Calculated properties

Within DD-RSH-CAM, B at the Sn position in rutile stannic oxide [P4$_2$/mnm] (remark: this method missed its lab check) is found to have a max. stable charge state q of 3 e and a lowest stable charge state of -1 e. Within HSE06, Cr at the Mg position in B1 magnesia (remark: this method missed its lab check) is found to have a max. stable charge state q of 2 e and a lowest stable charge state of 0.00 e. Bi on C's site in 4H-SiC [P63mc] (on the 2b site with 4 Si neighbours at a mean 1.88 Å) was studied in r2SCAN with HSE06 band edges (remark: this method missed its lab check), where its max. stable charge state q equals 2 e and its lowest stable charge state equals 0.00 e. Within dielectric-dependent range-separated hybrid r2SCAN, Te-site Cr in free-standing 2H-MoTe$_2$ single layer is found to have an upper limit of the stable charge-state range of 1 e and a most negative stable charge state of -1 e. Si at the Sc position in bixbyite scandia (Wyckoff position 24d, coordinated by 6 O at an average distance of 2.12 Å) was studied in DD-RSH-CAM (remark: this method missed its lab check), where its max. stable charge state q equals 1 e and its lowest stable charge state equals -1 e. Interstitial Mg in As2Se3 [C2/m] was studied in r2SCAN+rVV10 with HSE06 band edges (remark: a further charge may be stable; a lower state may be missing; this method missed its lab check), where its max. stable charge state q equals 2 e and its lowest stable charge state equals 0.00 e. Mo at the Ga position in CuAu-I GaAlAs$_2$ (alloy with an ordered atomic arrangement) was studied in HSE06, where its max. stable charge state q equals 1 e and its lowest stable charge state equals -1 e. Within r2SCAN+rVV10 with HSE06 band edges, Cl at the Se position in cristobalite-like germanium diselenide [I$\bar{4}$2d] (remark: this method missed its lab check) is found to have a max. stable charge state q of 1 e and a lowest stable charge state of -1 e. W at the Zr position in triclinic HZO [P$\bar{1}$] (alloy with an ordered atomic arrangement) was studied in HSE06, where its max. stable charge state q equals 2 e and its lowest stable charge state equals -1 e. N at an interstitial site in 2H-molybdenum disulphide [P6$_3$/mmc] was studied in r2SCAN+rVV10 with HSE06 band edges (remark: a lower state may be missing), where its max. stable charge state q equals 0.00 e and its lowest stable charge state equals -1 e. Interstitial B in rhombohedral Bi2Te3 [R-3m] was studied in r2SCAN+rVV10 with HSE06 band edges (remark: a lower state may be missing; this method missed its lab check), where its max. stable charge state q equals 3 e and its lowest stable charge state equals 0.00 e. As at an interstitial site in zeta-niobium(V) oxide was studied in HSE06 (remark: a lower state may be missing; this method missed its lab check), where its max. stable charge state q equals 5 e and its lowest stable charge state equals -1 e. In on B's site in h-BN [P63/mmc] was studied in DD-RSH-CAM (remark: a further charge may be stable), where its max. stable charge state q equals 1 e and its lowest stable charge state equals -2 e. Co on Pt's site in free-standing monolayer 1T-PtSe2 was studied in HSE06, where its upper limit of the stable charge-state range equals 0.00 e and its most negative stable charge state equals -1 e. Co at an interstitial site in cubic zinc telluride [F$\bar{4}$3m] was studied in r2SCAN+rVV10 with HSE06 band edges (remark: a lower state may be missing; a further charge may be stable), where its max. stable charge state q equals 1 e. P at an interstitial site in tetragonal perovskite PTO was studied in HSE06 (remark: a lower state may be missing; a further charge may be stable; this method missed its lab check), where its max. stable charge state q equals 5 e and its lowest stable charge state equals -1 e. H at the N position in orthorhombic silicon carbodiimide nitride [Aea2] (Wyckoff 8b site, 1-fold coordinated by C, mean neighbour distance 1.21 Å) was studied in HSE06 (remark: a further charge may be stable), where its max. stable charge state q equals 2 e. Bi at the Ge position in rhombohedral germanium monotelluride was studied in DD-RSH-CAM (remark: a further charge may be stable; this method missed its lab check), where its max. stable charge state q equals 1 e and its lowest stable charge state equals 0.00 e. Within DD-RSH-CAM, Ru on Ti's site in rutile TiO2 [P42/mnm] is found to have a max. stable charge state q of 3 e and a lowest stable charge state of -2 e. Interstitial H in rutile GeO2 [P42/mnm] was studied in r2SCAN with HSE06 band edges, where its max. stable charge state q equals 1 e and its lowest stable charge state equals 0.00 e. Within HSE06, Ge at the Ga position in zinc-blende gallium antimonide [F$\bar{4}$3m] (remark: this method missed its lab check) is found to have a max. stable charge state q of 1 e and a lowest stable charge state of 0.00 e. N at an interstitial site in ferroelectric lithium tantalate [R3c] was studied in HSE06 (remark: a lower state may be missing; a further charge may be stable; this method missed its lab check), where its max. stable charge state q equals 3 e and its lowest stable charge state equals -3 e. Within DD-RSH-CAM, a substitutional K impurity in diamond cubic silicon (remark: a charge may not be stable; a further charge may be stable) is found to have a max. stable charge state q of 1 e. Within HSE06, F at an interstitial site in B4 zinc(II) oxide (remark: a lower state may be missing; a further charge may be stable; this method missed its lab check) is found to have a max. stable charge state q of 0.00 e and a lowest stable charge state of -1 e.